Ta₅WMo₆ [Immm] by PET-OMat-S (machine-learned potential) => lowest optical phonon frequency at Γ (imaginary shown as negative) 111.6 cm^-1
CaCo4In6 [I-42m] by SevenNet-0 (machine-learned potential) => lowest optical phonon frequency at Γ (imaginary shown as negative) 29.01 cm^-1